Within LAK, SnSi3C4 (space group P-43m) is found to have an energy relative to the composition-weighted average of SnC and SiC in their F-43m forms of 123.2 meV atom⁻¹.